Computed values

Formula; Case; Theory; Shortest Rh_ads–Rh_surf distance [Å]; Shortest adsorbate-to-substrate C–Rh bond distance [Å]; Shortest adsorbate-to-substrate O–Rh bond distance [Å]; Longest Rh-C bond length in the adsorbate [Å]; Longest carbon-carbon bond length in the adsorbate [Å]; d(Rh–O) in the adsorbate [Å]
adsorbed Rh(C₂H₄)(acac) on the rhodium (100) surface; acac: acetylacetonate; rev-vdW-DF2; 2.52; 2.17; 2.01; 2.15; 1.52; 2.22